[r2SCAN] NaMn4O8 [C2/m], element: Na: energy above hull (E_hull) of the Na-free host framework = 133 meV per atom
[r2SCAN] Ti5Ni4 [P63/mcm]: volume per atom = 13.9 Å^3/atom
[r2SCAN+rVV10] KPt2Zn [R-3m]: magnetic moment = 0.00 μ_B/atom
[r2SCAN+U] SrCrRhO4 [P21/m]: theoretical density = 5.59 g/cm³, formation energy with respect to competing phases = 14 meV per atom
[r2SCAN+rVV10] Cs3FeSe3 [C2/m]: volume per atom = 37.0 Å^3/atom
[r2SCAN] K4NiO4 [P42/nmc]: magnetic moment = 0.00 μ_B/atom
[r2SCAN] monoclinic Rb2KScF6: theoretical density = 3.36 g/cm³, formation energy with respect to competing phases = -15 meV per atom, E_coh = 4.73 eV per atom
[HSE06] KMg4Sb3 [R-3m]: theoretical smallest direct band-gap energy Eg,dir = 1.36 eV
[r2SCAN] Li2NiB3 [P21/m], no spin: volume per atom = 9.7 Å^3/atom
[HSE06] B2O3 [P41212]: theoretical electronic band gap = 7.48 eV [observed: B2O3 (amorphous): optical gap = 7.2 eV]
[r2SCAN+rVV10] KBi2O4 [R32]: theoretical density = 5.94 g/cm³, formation energy with respect to competing phases = 179 meV per atom, E_coh = 3.71 eV per atom
[HSEsol] LiBiSe2 [P-3m1]: theoretical smallest direct band-gap energy Eg,dir = 1.57 eV, theoretical density = 6.60 g/cm³
[r2SCAN] Na3W2Mo2O12 [P4/mmm]: formation energy with respect to competing phases = 8 meV per atom, DOS at the Fermi level = 0.18 per eV per atom
[r2SCAN] Ba2AuN [P63/mmc]: volume per atom = 28.3 Å^3/atom
[HSE06] Ba2RhIrN2 [C2/m]: theoretical smallest direct band-gap energy Eg,dir = 0.22 eV
[r2SCAN+rVV10] Ag2PbCdS4 [Pc]: modulus of elasticity in shear = 11 GPa, Young's modulus E = 32 GPa
[the Bethe-Salpeter equation (on r2SCAN's bands)] SrTaO2N [Pmc21]: Eb^BSE (lowest singlet exciton) = 0.209 eV, energy difference ΔE between the first non-dark singlet state and the lowest singlet state = 6 meV, exciton singlet–triplet splitting = 11.0 meV
[HSE06] ordered Mg0.5Cd0.5Be2As2 [P-3m1]: magnetic moment = 0.00 μ_B/atom
[r2SCAN+rVV10] CsCuCl3 [P4/m]: maximum local magnetic moment = 0.55 Bohr magnetons, magnetisation μ0M = 0.00 T, energy of the lowest non-ferromagnetic order relative to the ferromagnetic state = -8.9 meV per magnetic atom [observed: CsCuCl3 (phase not stated): ordered moment = 0.58 μB (for Cu, 4.2 K, neutron diffraction)]
[r2SCAN+rVV10] RbFeSe2 [C2/c]: maximum local magnetic moment = 3.33 Bohr magnetons, magnetisation μ0M = 0.00 T, energy of the lowest non-ferromagnetic order relative to the ferromagnetic state = -524 meV per magnetic atom [observed: ordered moment = 2.66 μB (for Fe, moment perpendicular to chain)]
[r2SCAN+U] PbFe2F6 [Fddd] (remark: the magnetic order is undecided): magnetic moment = 0.89 μ_B/atom
[PBE] LaMgSi2 [I41/amd]: magnetic moment = 0.00 μ_B/atom
[r2SCAN] CdInIrS4 [Imma]: volume per atom = 21.1 Å^3/atom
[r2SCAN+rVV10] CrOsBr8 [P2]: enthalpy of formation = -0.51 eV per atom